Calculated properties

At the r2SCAN+rVV10//rev-vdW-DF2 level, the decomposition of surface-bound BH2 to surface-bound BH and hydrogen adatom on Cu(111) (remark: the same calculation in rev-vdW-DF2 missed its lab check) shows an activation barrier relative to the adsorbed reactant of 0.50 eV.

At the scalar-relativistic r2SCAN level, a free pair of neutral yttrium and hafnium atoms (lowest electronic state found) shows an energy separation of the two lowest-lying electronic configurations found at an internuclear distance of 0.9 Å of 0.61 eV, an energy separation of the two lowest-lying electronic configurations found at an internuclear distance of 1 Å of 0.24 eV, an energy separation of the two lowest-lying electronic configurations found at an internuclear distance of 1.1 Å of 0.50 eV, an energy separation of the two lowest-lying electronic configurations found at an internuclear distance of 1.2 Å of 0.53 eV, an energy separation of the two lowest-lying electronic configurations found at an internuclear distance of 1.3 Å of 0.57 eV and an energy separation of the two lowest-lying electronic configurations found at an internuclear distance of 1.4 Å of 0.07 eV.

According to PBEsol ΔSCF on r2SCAN+rVV10 geometries, a surface Zr atom (bonded to 7 O; 2.0 Å below the surface's top heavy atom; one of 6 alike) of hydroxylated monoclinic ZrO2(-111), with 4.5 bridging OH per nm² (remark: its lab check passed, but had no case like this; its calibration, in a metal, may not carry over; less sure for a transition metal in a compound) has an EB(Zr 3d5/2) (E_vac = 0, calibrated to one experimental line) of 185.92 eV.

According to LAK on r2SCAN geometries, an In atom (bonded to 6 O at 2.12 to 2.61 Å) in amorphous phase of In-Ga-Zn-O with 2:2:1 cation stoichiometry (defect-free, quenched sample 1) (remark: such values missed their lab check, which had only other elements; a learned potential made the glass) has a nuclear quadrupole interaction constant C_Q(¹¹⁵In) of 313 MHz.